Calculated properties

According to r²SCAN, Sb at the Σ5 (001) twist boundary in body-centred cubic Mo (most favorable segregation site, 1 solute per 0.99 nm²) has a smallest Sb-Mo spacing around the Sb solute of 2.61 Å, a Sb solute charge from Bader analysis of -0.56 e and a site volume of the Sb solute from Voronoi tessellation of 17.1 Å^3.